Simulation summary

compound	symmetry	functional	result
HfAl2Ga6	P6/mmm, #191	PBEsol	formation energy -0.1 eV per atom
ZrTa2Ti3Ge2Si	Amm2, #38	rSCAN	average volume per atom 17 Å³/atom